Calculated properties

Calculations on an YPd$_{2}$Ga(1 1 0) slab (Pnma) (7.6 Å thick film) with optPBE-vdW yield a work function φ of 4.10 eV. Calculations on the (110) surface of TiNbCN (I41md) (4.6 Å film) with HSE06 hybrid DFT yield a work function φ of 3.65 eV. With r2SCAN meta-GGA, we obtain for a Pt$_{2}$PdGe$_{4}$(11$\bar{2}$0) slab (R$\bar{3}$m) (9.9 Å thick film) a work function φ of 4.75 eV. With HSE06 hybrid DFT, we obtain for a (0001) slab of Pt$_{2}$Cu (thickness of about 13 Å, with substitution of the outermost Pt by Au) (remark: doubtful) a work function φ of 4.94 eV.